First-principles data

When O_i near the a-Al2O3/bixbyite In2O3(001) interface (0.0 Å into the amorphous Al2O3 from interface 2, bonded to 1 Al + 1 In + 1 O at charge +2, bonded to 4 In at charge -2) is calculated with TASK (remark: one site in one model; shallow levels aren't counted; the defect moves or rebonds away from this site; its depth differs with its charge), the equilibrium charge state (EF at the VBM of bixbyite-phase In2O3) is 2 e and the q_stable (EF = E_CBM of bixbyite In2O3) is -2 e.